Simulation summary

According to r2SCAN meta-GGA, an O atom (bonded to 3 In and 1 Zn; 2.91 Å from the defect) at an O vacancy holding one H (charge -1; as H on metal; the missing O was bonded to 3 In; nearest metals In at 1.7 Å, In at 2.0 Å, In at 2.3 Å, In at 2.9 Å and Zn at 3.4 Å) in amorphous indium-zinc oxide (5:1 In:Zn) (remark: not checked against measurements; a learned potential made the glass; the structure isn't a minimum in HSE06; it may ionize in a larger cell; metals trap two of the electrons, and in HSE06 such forms are almost never as stable as charge +1; without the cell's charged background, about 0.2 eV higher per unit of positive charge; with the core hole its sign may differ) has an initial-state O 1s core-level shift (CLS) from the mean O binding energy in the defect-free film of 0.67 eV and a ΔE_B(O 1s, initial state) with respect to the same site in the defect-free cell of -0.09 eV.
According to r2SCAN meta-GGA, an O atom (neighbours Zn at 2.01 Å (which has 4 O), Zn at 2.01 Å (4 O), Zn at 2.04 Å (4 O), In at 2.21 Å (6 O)) in amorphous In-Zn oxide (In:Zn = 1:2) (defect-free, quenched sample 7) (remark: not checked against measurements; a learned potential made the glass) has an initial-state O 1s core-level shift (CLS) from the mean O binding energy in the defect-free film of 0.26 eV.
At the r2SCAN meta-GGA level, an O atom (neighbours In at 2.04 Å (which has 5 O), In at 2.16 Å (5 O), In at 2.17 Å (5 O)) in amorphous indium-zinc oxide (2:1 In:Zn) (defect-free, quenched sample 7) (remark: not checked against measurements; a learned potential made the glass) shows an initial-state O 1s core-level shift (CLS) from the mean O binding energy in the defect-free film of -0.05 eV.
At the r2SCAN meta-GGA level, an O atom (bonded to 1 Ga and 2 Zn; 2.94 Å from the defect) at an O vacancy (charge +2; the missing O was bonded to 2 Ga and 1 Zn; nearest metals Ga at 1.9 Å, Ga at 2.2 Å, Zn at 2.5 Å, Ga at 3.4 Å and Ga at 3.5 Å) in amorphous gallium-zinc oxide (2:1 Ga:Zn) (remark: not checked against measurements; a learned potential made the glass; without the cell's charged background, about 0.2 eV higher per unit of positive charge; with the core hole its sign may differ) shows an initial-state O 1s core-level shift (CLS) from the mean O binding energy in the defect-free film of -0.34 eV and a ΔE_B(O 1s, initial state) with respect to the same site in the defect-free cell of -0.10 eV.
According to r2SCAN meta-GGA, an O atom (bonded to 3 Ga; 3.38 Å from the defect) at an O vacancy (charge 0; the missing O was bonded to 3 Ga; nearest metals Ga at 1.6 Å, Ga at 1.7 Å, Ga at 2.4 Å, Zn at 3.0 Å and Zn at 3.4 Å) in amorphous gallium-zinc oxide (1:1 Ga:Zn) (remark: not checked against measurements; a learned potential made the glass; with the core hole its sign may differ) has an initial-state O 1s core-level shift (CLS) from the mean O binding energy in the defect-free film of 0.10 eV and a ΔE_B(O 1s, initial state) with respect to the same site in the defect-free cell of -0.28 eV.
According to r2SCAN meta-GGA, an O atom (bonded to 4 In; 3.26 Å from the defect) at an O vacancy (charge 0; the missing O was bonded to 3 In and 1 Zn; nearest metals In at 1.9 Å, In at 2.2 Å, Zn at 2.5 Å, In at 2.6 Å and Ga at 3.2 Å) in amorphous phase of In-Ga-Zn-O with 4:1:1 cation stoichiometry (remark: not checked against measurements; a learned potential made the glass; with the core hole its sign may differ) has an initial-state O 1s core-level shift (CLS) from the mean O binding energy in the defect-free film of -0.09 eV and a ΔE_B(O 1s, initial state) with respect to the same site in the defect-free cell of -0.09 eV.
According to r2SCAN meta-GGA, an O atom (bonded to 3 Ga; 3.04 Å from the defect) at an O vacancy holding one H (charge -1; as H on metal; the missing O was bonded to 1 In and 2 Ga; nearest metals Ga at 1.6 Å, In at 1.7 Å, Ga at 2.2 Å, Ga at 3.3 Å and In at 3.4 Å) in amorphous indium-gallium oxide (1:5 In:Ga) (remark: not checked against measurements; a learned potential made the glass; metals trap two of the electrons, and in HSE06 such forms are almost never as stable as charge +1; includes a lasting rearrangement of the glass; without the cell's charged background, about 0.2 eV higher per unit of positive charge; with the core hole its sign may differ) has an initial-state O 1s core-level shift (CLS) from the mean O binding energy in the defect-free film of -0.34 eV and a ΔE_B(O 1s, initial state) with respect to the same site in the defect-free cell of 0.01 eV.
According to r2SCAN meta-GGA, an O atom (bonded to 2 In and 1 Ga; 3.41 Å from the defect) at an O vacancy holding one H (charge -1; as H on metal; the missing O was bonded to 1 In, 2 Ga and 1 Zn; nearest metals Ga at 1.8 Å, Ga at 2.2 Å, In at 2.5 Å, Ga at 3.0 Å and Zn at 3.2 Å) in amorphous phase of In-Ga-Zn-O with 3:2:1 cation stoichiometry (remark: not checked against measurements; a learned potential made the glass; it may ionize in a larger cell; metals trap two of the electrons, and in HSE06 such forms are almost never as stable as charge +1; includes a lasting rearrangement of the glass; without the cell's charged background, about 0.2 eV higher per unit of positive charge; with the core hole its sign may differ) has an initial-state O 1s core-level shift (CLS) from the mean O binding energy in the defect-free film of 0.08 eV and a ΔE_B(O 1s, initial state) with respect to the same site in the defect-free cell of 0.20 eV.
At the r2SCAN meta-GGA level, an O atom (bonded to 2 Ga and 1 Zn; 3.81 Å from the defect) (the higher in shift of 2 such) at an O vacancy with one H 3.8 Å away (charge -1; as H on metal; the missing O was bonded to 3 Ga; the metals nearest to the vacant site are Ga at 1.4 Å, In at 2.1 Å, Zn at 2.4 Å, Ga at 3.3 Å and Ga at 3.4 Å) in amorphous In-Ga-Zn oxide (In:Ga:Zn = 1:3:2) (remark: not checked against measurements; a learned potential made the glass; metals trap two of the electrons, and in HSE06 such forms are almost never as stable as charge +1; without the cell's charged background, about 0.2 eV higher per unit of positive charge; with the core hole its sign may differ) shows an initial-state O 1s core-level shift (CLS) from the mean O binding energy in the defect-free film of 0.18 eV and a ΔE_B(O 1s, initial state) with respect to the same site in the defect-free cell of 0.01 eV.
According to r2SCAN meta-GGA, an O atom (bonded to 3 In and 1 Zn; 3.41 Å from the defect) at interstitial H (charge -1; as a hydroxyl; nearest metals In at 2.3 Å, In at 2.5 Å, Zn at 2.5 Å, Zn at 2.6 Å and Zn at 2.7 Å) in amorphous In-Ga-Zn oxide (In:Ga:Zn = 2:1:3) (remark: not checked against measurements; a learned potential made the glass; metals trap two of the electrons, and in HSE06 such forms are almost never as stable as charge +1; without the cell's charged background, about 0.2 eV higher per unit of positive charge; with the core hole its sign may differ) has an initial-state O 1s core-level shift (CLS) from the mean O binding energy in the defect-free film of -0.26 eV and a ΔE_B(O 1s, initial state) with respect to the same site in the defect-free cell of 0.07 eV.
At the r2SCAN meta-GGA level, an O atom (bonded to 2 Ga and 1 Zn; to 1 Ga and 2 Zn without the defect; 2.52 Å from the defect) at an O vacancy with one H 2.9 Å away (charge -1; as H on metal; the missing O was bonded to 1 Ga and 3 Zn; the metals nearest to the vacant site are Zn at 1.7 Å, Ga at 1.7 Å, Zn at 1.7 Å, Zn at 2.6 Å and Zn at 2.9 Å) in amorphous phase of In-Ga-Zn-O with 1:3:6 cation stoichiometry (remark: not checked against measurements; a learned potential made the glass; metals trap two of the electrons, and in HSE06 such forms are almost never as stable as charge +1; without the cell's charged background, about 0.2 eV higher per unit of positive charge; with the core hole its sign may differ) shows an initial-state O 1s core-level shift (CLS) from the mean O binding energy in the defect-free film of -0.28 eV and a ΔE_B(O 1s, initial state) with respect to the same site in the defect-free cell of -0.48 eV.
According to r2SCAN meta-GGA, an O atom (bonded to 2 In and 2 Zn; to 2 In, 1 Ga and 2 Zn without the defect; 2.84 Å from the defect) at an O vacancy holding one H (charge +1; as H on metal; the missing O was bonded to 2 In and 2 Zn; nearest metals Zn at 1.7 Å, Zn at 1.8 Å, In at 2.5 Å, In at 2.7 Å and Zn at 3.6 Å) in amorphous phase of In-Ga-Zn-O with 3:1:1 cation stoichiometry (remark: not checked against measurements; a learned potential made the glass; without the cell's charged background, about 0.2 eV higher per unit of positive charge; with the core hole its sign may differ) has an initial-state O 1s core-level shift (CLS) from the mean O binding energy in the defect-free film of -0.09 eV and a ΔE_B(O 1s, initial state) with respect to the same site in the defect-free cell of 0.10 eV.
According to r2SCAN meta-GGA, an O atom (bonded to 1 In and 2 Zn; to 1 In and 3 Zn without the defect; 3.37 Å from the defect) at an O vacancy (charge +2; the missing O was bonded to 3 In and 1 Zn; nearest metals In at 2.3 Å, In at 2.4 Å, In at 2.7 Å, Zn at 2.8 Å and Zn at 3.2 Å) in amorphous In-Zn oxide (In:Zn = 1:5) (remark: not checked against measurements; a learned potential made the glass; without the cell's charged background, about 0.2 eV higher per unit of positive charge; with the core hole its sign may differ) has an initial-state O 1s core-level shift (CLS) from the mean O binding energy in the defect-free film of -0.09 eV and a ΔE_B(O 1s, initial state) with respect to the same site in the defect-free cell of 0.16 eV.
At the r2SCAN meta-GGA level, an O atom (bonded to 2 In and 2 Zn; 3.27 Å from the defect) at an O vacancy (charge +2; the missing O was bonded to 2 Ga and 2 Zn; nearest metals Ga at 2.1 Å, Zn at 2.2 Å, Zn at 2.3 Å, Ga at 2.4 Å and In at 3.4 Å) in amorphous InGaZnO4 cooled from the melt at 3 K/ps (remark: not checked against measurements; a learned potential made the glass; without the cell's charged background, about 0.2 eV higher per unit of positive charge; with the core hole its sign may differ) shows an initial-state O 1s core-level shift (CLS) from the mean O binding energy in the defect-free film of -0.08 eV and a ΔE_B(O 1s, initial state) with respect to the same site in the defect-free cell of 0.17 eV.
At the r2SCAN meta-GGA level, an O atom (of a hydroxyl; neighbours Ga at 1.91 Å (which has 5 O), Zn at 1.91 Å (4 O); H at 0.977 Å; 0.98 Å from the defect) at interstitial H (charge -1; as a hydroxyl; nearest metals Ga at 2.3 Å, Zn at 2.4 Å, Ga at 2.6 Å, Ga at 3.1 Å and Zn at 3.2 Å) in amorphous gallium-zinc oxide (5:1 Ga:Zn) (remark: not checked against measurements; a learned potential made the glass; metals trap two of the electrons; without the cell's charged background, about 0.2 eV higher per unit of positive charge; with the core hole its sign may differ) shows an initial-state O 1s core-level shift (CLS) from the mean O binding energy in the defect-free film of 0.20 eV and a ΔE_B(O 1s, initial state) with respect to the same site in the defect-free cell of 0.15 eV.
At the r2SCAN meta-GGA level, an O atom (bonded to 1 In and 2 Ga; 3.18 Å from the defect) at interstitial H (charge -1; as a hydroxyl; nearest metals Ga at 2.3 Å, Zn at 2.6 Å, Ga at 2.6 Å, In at 2.8 Å and Zn at 2.9 Å) in amorphous phase of In-Ga-Zn-O with 1:4:1 cation stoichiometry (remark: not checked against measurements; a learned potential made the glass; metals trap two of the electrons, and in HSE06 such forms are almost never as stable as charge +1; includes a lasting rearrangement of the glass; without the cell's charged background, about 0.2 eV higher per unit of positive charge; with the core hole its sign may differ) shows an initial-state O 1s core-level shift (CLS) from the mean O binding energy in the defect-free film of 0.07 eV and a ΔE_B(O 1s, initial state) with respect to the same site in the defect-free cell of 0.04 eV.
According to r2SCAN meta-GGA, an O atom (bonded to 3 In; 2.80 Å from the defect) at an O vacancy holding one H (charge +1; as H on metal; the missing O was bonded to 4 In; nearest metals In at 2.1 Å, In at 2.1 Å, In at 2.5 Å, In at 2.9 Å and Zn at 3.7 Å) in amorphous phase of In-Ga-Zn-O with 10:1:1 cation stoichiometry (remark: not checked against measurements; a learned potential made the glass; without the cell's charged background, about 0.2 eV higher per unit of positive charge; with the core hole its sign may differ) has an initial-state O 1s core-level shift (CLS) from the mean O binding energy in the defect-free film of 0.01 eV and a ΔE_B(O 1s, initial state) with respect to the same site in the defect-free cell of 0.13 eV.
At the r2SCAN meta-GGA level, an O atom (bonded to 4 In; 3.31 Å from the defect) at an O vacancy (charge +2; the missing O was bonded to 2 In and 1 Ga; nearest metals Ga at 2.0 Å, In at 2.5 Å, In at 3.0 Å, In at 3.2 Å and Ga at 3.4 Å) in amorphous indium-gallium oxide (3:1 In:Ga) (remark: not checked against measurements; a learned potential made the glass; includes a lasting rearrangement of the glass; without the cell's charged background, about 0.2 eV higher per unit of positive charge; with the core hole its sign may differ) shows an initial-state O 1s core-level shift (CLS) from the mean O binding energy in the defect-free film of 0.14 eV and a ΔE_B(O 1s, initial state) with respect to the same site in the defect-free cell of -0.11 eV.
At the r2SCAN meta-GGA level, an O atom (bonded to 4 In; to 5 In without the defect; 2.76 Å from the defect) at an O vacancy holding one H (charge +1; as H on metal; the missing O was bonded to 4 In; nearest metals In at 2.0 Å, In at 2.2 Å, In at 2.3 Å, In at 2.6 Å and In at 3.6 Å) in amorphous indium-gallium oxide (2:1 In:Ga) (remark: not checked against measurements; a learned potential made the glass; without the cell's charged background, about 0.2 eV higher per unit of positive charge; with the core hole its sign may differ) shows an initial-state O 1s core-level shift (CLS) from the mean O binding energy in the defect-free film of 0.00 eV and a ΔE_B(O 1s, initial state) with respect to the same site in the defect-free cell of 0.01 eV.
At the r2SCAN meta-GGA level, an O atom (bonded to 1 Ga and 3 Zn; 3.35 Å from the defect) at interstitial H (charge -1; as H on metal; nearest metals Zn at 1.6 Å, Zn at 1.7 Å, Zn at 2.0 Å, Zn at 2.7 Å and Zn at 3.4 Å) in amorphous Ga-Zn oxide (Ga:Zn = 1:2) (remark: not checked against measurements; a learned potential made the glass; usually not the lowest form at this charge; without the cell's charged background, about 0.2 eV higher per unit of positive charge; with the core hole its sign may differ) shows an initial-state O 1s core-level shift (CLS) from the mean O binding energy in the defect-free film of -0.61 eV and a ΔE_B(O 1s, initial state) with respect to the same site in the defect-free cell of 0.05 eV.
According to r2SCAN meta-GGA, an O atom (bonded to 4 Zn; 3.36 Å from the defect) at an O vacancy holding two H (charge 0; as two H on metals; the missing O was bonded to 1 Ga and 3 Zn; nearest metals Ga at 1.8 Å, Zn at 2.0 Å, Zn at 2.7 Å, Zn at 2.8 Å and Zn at 3.1 Å) in amorphous gallium-zinc oxide (1:5 Ga:Zn) (remark: not checked against measurements; a learned potential made the glass; with the core hole its sign may differ) has an initial-state O 1s core-level shift (CLS) from the mean O binding energy in the defect-free film of 0.13 eV and a ΔE_B(O 1s, initial state) with respect to the same site in the defect-free cell of 0.02 eV.
At the r2SCAN meta-GGA level, an O atom (bonded to 2 In and 1 Ga; 3.28 Å from the defect) at an O vacancy (charge 0; the missing O was bonded to 2 In and 2 Ga; nearest metals Ga at 1.7 Å, In at 1.9 Å, Ga at 2.6 Å, In at 2.7 Å and Ga at 3.6 Å) in amorphous phase of In-Ga-Zn-O with 2:3:1 cation stoichiometry (remark: not checked against measurements; a learned potential made the glass; with the core hole its sign may differ) shows an initial-state O 1s core-level shift (CLS) from the mean O binding energy in the defect-free film of -0.33 eV and a ΔE_B(O 1s, initial state) with respect to the same site in the defect-free cell of 0.17 eV.
According to r2SCAN meta-GGA, an O atom (of a hydroxyl; neighbours Ga at 1.92 Å (which has 4 O), Zn at 2.11 Å (5 O), Zn at 2.19 Å (4 O); H at 0.987 Å; 0.99 Å from the defect) at interstitial H (charge -1; as a hydroxyl; nearest metals Ga at 2.5 Å, Zn at 2.6 Å, Zn at 2.6 Å, Zn at 2.9 Å and Ga at 2.9 Å) in amorphous In-Ga-Zn oxide (In:Ga:Zn = 1:1:4) (remark: not checked against measurements; a learned potential made the glass; it may ionize in a larger cell; metals trap two of the electrons, and in HSE06 such forms are almost never as stable as charge +1; without the cell's charged background, about 0.2 eV higher per unit of positive charge; with the core hole its sign may differ) has an initial-state O 1s core-level shift (CLS) from the mean O binding energy in the defect-free film of 1.06 eV and a ΔE_B(O 1s, initial state) with respect to the same site in the defect-free cell of 0.59 eV.
According to r2SCAN meta-GGA, an O atom (bonded to 4 In; 3.87 Å from the defect) at interstitial H (charge -1; as a hydroxyl; nearest metals In at 2.6 Å, In at 2.7 Å, In at 2.8 Å, In at 3.5 Å and In at 3.6 Å) in a-In2O3 (remark: not checked against measurements; a learned potential made the glass; the structure isn't a minimum in HSE06; it may ionize in a larger cell; metals trap two of the electrons, and in HSE06 such forms are almost never as stable as charge +1; includes a lasting rearrangement of the glass; without the cell's charged background, about 0.2 eV higher per unit of positive charge; with the core hole its sign may differ) has an initial-state O 1s core-level shift (CLS) from the mean O binding energy in the defect-free film of -0.04 eV and a ΔE_B(O 1s, initial state) with respect to the same site in the defect-free cell of 0.20 eV.
According to r2SCAN meta-GGA, an O atom (bonded to 2 In and 2 Zn; 2.71 Å from the defect) at an O vacancy with one H 3.5 Å away (charge -1; as H on metal; the missing O was bonded to 1 In and 3 Zn; the metals nearest to the vacant site are Zn at 1.5 Å, Zn at 2.0 Å, Zn at 2.1 Å, In at 2.1 Å and In at 3.5 Å) in amorphous indium-zinc oxide (1:3 In:Zn) (remark: not checked against measurements; a learned potential made the glass; it may ionize in a larger cell; metals trap two of the electrons, and in HSE06 such forms are almost never as stable as charge +1; without the cell's charged background, about 0.2 eV higher per unit of positive charge; with the core hole its sign may differ) has an initial-state O 1s core-level shift (CLS) from the mean O binding energy in the defect-free film of 0.39 eV and a ΔE_B(O 1s, initial state) with respect to the same site in the defect-free cell of 0.12 eV.
At the r2SCAN meta-GGA level, an O atom (bonded to 3 Ga; 2.58 Å from the defect) at interstitial H (charge -1; as H on metal; nearest metals Ga at 1.5 Å, Ga at 2.5 Å, Ga at 3.0 Å, Ga at 3.1 Å and Ga at 3.3 Å) in amorphous indium-gallium oxide (1:2 In:Ga) (remark: not checked against measurements; a learned potential made the glass; usually not the lowest form at this charge; without the cell's charged background, about 0.2 eV higher per unit of positive charge; with the core hole its sign may differ) shows an initial-state O 1s core-level shift (CLS) from the mean O binding energy in the defect-free film of 0.21 eV and a ΔE_B(O 1s, initial state) with respect to the same site in the defect-free cell of -0.11 eV.
At the r2SCAN meta-GGA level, an O atom (bonded to 4 Zn; 3.55 Å from the defect) at interstitial H (charge -1; as a hydroxyl; nearest metals Zn at 2.5 Å, Ga at 2.5 Å, Zn at 2.6 Å, Ga at 2.7 Å and Zn at 2.8 Å) in amorphous phase of In-Ga-Zn-O with 1:1:2 cation stoichiometry (remark: not checked against measurements; a learned potential made the glass; metals trap two of the electrons, and in HSE06 such forms are almost never as stable as charge +1; includes a lasting rearrangement of the glass; without the cell's charged background, about 0.2 eV higher per unit of positive charge; with the core hole its sign may differ) shows an initial-state O 1s core-level shift (CLS) from the mean O binding energy in the defect-free film of -0.25 eV and a ΔE_B(O 1s, initial state) with respect to the same site in the defect-free cell of 0.03 eV.
At the r2SCAN meta-GGA level, an O atom (bonded to 1 In, 1 Ga and 2 Zn; 3.53 Å from the defect) at an O vacancy (charge +2; the missing O was bonded to 2 In and 2 Zn; nearest metals Zn at 2.2 Å, In at 2.2 Å, Zn at 2.6 Å, In at 2.6 Å and Ga at 3.3 Å) in amorphous phase of In-Ga-Zn-O with 5:1:6 cation stoichiometry (remark: not checked against measurements; a learned potential made the glass; without the cell's charged background, about 0.2 eV higher per unit of positive charge; with the core hole its sign may differ) shows an initial-state O 1s core-level shift (CLS) from the mean O binding energy in the defect-free film of 0.58 eV and a ΔE_B(O 1s, initial state) with respect to the same site in the defect-free cell of 0.57 eV.
At the r2SCAN meta-GGA level, an O atom (bonded to 1 In, 1 Ga and 2 Zn; 3.05 Å from the defect) at an O vacancy with one H 3.0 Å away (charge -1; as H on metal; the missing O was bonded to 1 Ga and 2 Zn; the metals nearest to the vacant site are Ga at 1.6 Å, Zn at 1.7 Å, Zn at 2.0 Å, Zn at 3.0 Å and Zn at 3.2 Å) in amorphous In-Ga-Zn oxide (In:Ga:Zn = 5:1:3) (remark: not checked against measurements; a learned potential made the glass; it may ionize in a larger cell; metals trap two of the electrons, and in HSE06 such forms are almost never as stable as charge +1; without the cell's charged background, about 0.2 eV higher per unit of positive charge; with the core hole its sign may differ) shows an initial-state O 1s core-level shift (CLS) from the mean O binding energy in the defect-free film of -0.04 eV and a ΔE_B(O 1s, initial state) with respect to the same site in the defect-free cell of 0.05 eV.